1. LiAuGe2 [P-6m2, No. 187]: HSEsol volume 33 Å³ per atom
2. Ga2Al3N5 [Imm2, No. 44], at 5 GPa: PBEsol (remark: without LO-TO splitting) highest zone-center phonon frequency 785 cm⁻¹
3. BSiAsN4 [R3]: DD-RSH-CAM calculated band gap 6.8 eV
4. In2AlGaB2Sb6 [P1, No. 1]: PBEsol lowest optical phonon at the zone centre (negative if imaginary) 40.51 cm⁻¹